Calculated properties

DFT (r2SCAN) predicts that the (10-12) Zr2NbC3 surface [P63/mmc] has a workfunction of 3.76 eV.
DFT (r2SCAN) gives the (20-1) Sc3ZnAl7Ge surface [P-1] a workfunction of 4.27 eV.
DFT (r2SCAN) gives the (201) Y3Se4 surface [Cmmm] a workfunction of 3.26 eV.
r2SCAN+rVV10 predicts that the (101) surface of Sn2Sb [I41/amd] has a workfunction of 4.53 eV.